First-principles data

compound; system; functional; remark; result
Ge (Fd-3m) with Ga on 0.463% of the Ge sites (2.0×10²⁰ cm⁻³); periodic array of neutral dopants, at the undoped r2SCAN lattice, no spin-orbit coupling, conduction band edge taken at L; r2SCAN meta-GGA; not checked against measurements; number of valence-band holes per acceptor 1
the gas-phase ion-pair formation e⁻ + YH → Y⁺ + H⁻ + e⁻; -; r²SCAN-D4//ωB97X-D3(BJ); "not checked against measurements; a ground state's spin is unsure"; thermochemical threshold at 0 K 7.99 eV
gaseous HfCp(NMe2)2; name: (cyclopentadienyl)bis(dimethylamido)hafnium; B2GP-PLYP-D3(BJ)//ωB97X-D3(BJ); "not checked against measurements; more diffuse functions might bind the anion more; the ion is at best metastable"; "EA_adiab 0.12 eV; vertical detachment energy of the anion 0.17 eV"
gaseous Ga(OH)2; -; PBE0-D3(BJ); -; "μ 2.90 D; ε_HOMO -6.47 eV; computed HOMO–LUMO gap 3.18 eV; zero-point correction 69.0 kJ/mol; S°(298 K) 292 J/(mol K); calculated harmonic wavenumber of the strongest IR absorption band 670 cm-1"